Computed values

r2SCAN+rVV10 predicts that free-standing rs-MgO(100) (bulk space group Fm-3m, thickness of 7 cation layers) (3×3, bare, 1 Sr for Mg per cell (79 Å²), dopants in the cation layer just beneath the outermost one) (remark: not checked against measurements) has a mean change on doping in the bond vectors of cation layer 1, counted from the face near the dopants of 0.08 angstrom, a mean change on doping in the bond vectors of cation layer 2, counted from the face near the dopants of 0.09 angstrom, a mean change on doping in the bond vectors of cation layer 3, counted from the face near the dopants of 0.04 angstrom, a mean change on doping in the bond vectors of cation layer 4, counted from the face near the dopants of 0.01 angstrom, a mean change on doping in the bond vectors of cation layer 5, counted from the face near the dopants of 0.00 angstrom and a mean change on doping in the bond vectors of cation layer 6, counted from the face near the dopants of 0.00 angstrom.
r2SCAN+rVV10 predicts that a free-standing (111) slab of monoclinic (P21/c) ZrO$_2$ with 6 cation layers (bare slab, 2 Gd_Zr + 1 V_O per 49 Å² cell, Gd in the middle layers) (remark: not checked against measurements) has a mean change on doping in the bond vectors of cation layer 1, counted from the surface, mean of both faces of 0.05 angstrom, a mean change on doping in the bond vectors of cation layer 2, counted from the surface, mean of both faces of 0.11 angstrom and a mean change on doping in the bond vectors of cation layer 3, counted from the surface, mean of both faces of 0.30 angstrom.
r2SCAN+rVV10 gives a free-standing (110) film of 6 cation layers cut from rutile (P42/mnm) TiO2 (2×1 cell, bare, doped with 1 Sr for Ti and 1 O vacancy per 38 Å² cell, dopants in the middle layers) (remark: not checked against measurements) a mean change on doping in the bond vectors of cation layer 1, counted from the surface, mean of both faces of 0.03 angstrom, a mean change on doping in the bond vectors of cation layer 2, counted from the surface, mean of both faces of 0.09 angstrom and a mean change on doping in the bond vectors of cation layer 3, counted from the surface, mean of both faces of 0.68 angstrom.
r2SCAN+rVV10 predicts that a free-standing ($\bar{1}$11) slab of monoclinic (P21/c) HfO$_2$ with 6 cation layers (both faces carrying 2 H$_2$O each, Al-doped (2 Al for Hf, 1 V_O) per 44 Å² cell, dopants in the middle of the film) (remark: not checked against measurements) has a mean change on doping in the bond vectors of cation layer 1, counted from the surface, mean of both faces of 0.06 angstrom, a mean change on doping in the bond vectors of cation layer 2, counted from the surface, mean of both faces of 0.12 angstrom and a mean change on doping in the bond vectors of cation layer 3, counted from the surface, mean of both faces of 0.36 angstrom.
r2SCAN+rVV10 gives an unsupported (001) nanosheet comprising 6 cationic layers of orthorhombic Pca21-Hf$_{0.5}$Zr$_{0.5}$O$_2$ (c-axis polar, Hf and Zr planes alternating, (1×2) cell, 2 OH⁻ adsorbed at the positive polar face and 2 H⁺ at the negative polar face, 2 In substituted for Hf and 1 O vacancy in each 53 Å² cell, dopants in the first cation layer of the positive polar face) (remark: not checked against measurements; includes a lasting rearrangement of the host) a mean bond-vector displacement upon doping in cation plane 1, counted from the positive polarization face of 0.49 angstrom, a mean bond-vector displacement upon doping in cation plane 2, counted from the positive polarization face of 0.12 angstrom, a mean bond-vector displacement upon doping in cation plane 3, counted from the positive polarization face of 0.05 angstrom, a mean bond-vector displacement upon doping in cation plane 4, counted from the positive polarization face of 0.02 angstrom, a mean bond-vector displacement upon doping in cation plane 5, counted from the positive polarization face of 0.01 angstrom and a mean bond-vector displacement upon doping in cation plane 6, counted from the positive polarization face of 0.00 angstrom.
r2SCAN+rVV10 gives an unsupported (001) nanosheet comprising 6 cationic layers of orthorhombic Pca21-HfO$_2$ (polar c axis, 1 × 2 in-plane cell, 2 OH⁻/H⁺ pairs (OH⁻ added to the positive face, H⁺ to the negative face), Ce_Hf doping at 1 per 52 Å² cell, dopants in the middle layers) (remark: not checked against measurements; includes a lasting rearrangement of the host) a mean bond-vector displacement upon doping in cation plane 1, counted from the positive polarization face of 0.01 angstrom, a mean bond-vector displacement upon doping in cation plane 2, counted from the positive polarization face of 0.02 angstrom, a mean bond-vector displacement upon doping in cation plane 3, counted from the positive polarization face of 0.05 angstrom, a mean bond-vector displacement upon doping in cation plane 4, counted from the positive polarization face of 0.19 angstrom, a mean bond-vector displacement upon doping in cation plane 5, counted from the positive polarization face of 0.35 angstrom and a mean bond-vector displacement upon doping in cation plane 6, counted from the positive polarization face of 0.27 angstrom.